Compound; Case; Theory; Remark; E_f + Em (lowest formation energy, long-range migration barrier), q = +1 [eV]
H_i in amorphous InGaZnO₄ generated with a cooling rate of 270 K/ps; simulation cell of 168 atoms, sample ID 5, Fermi level at the conduction band bottom, energies vs. ½H₂; HISS; "a learned potential made the glass; the activation energy is too high, to judge by measurements; the highest saddle's energy is only estimated"; 0.40
amorphous gallium zinc oxide (Ga:Zn = 1:5 in atomic ratio) with interstitial hydrogen; simulation cell of 150 atoms, sample ID 4, Fermi level at the conduction band bottom, energies vs. ½H₂; r2SCAN meta-GGA; "a learned potential made the glass; the activation energy is too high, to judge by measurements"; 0.07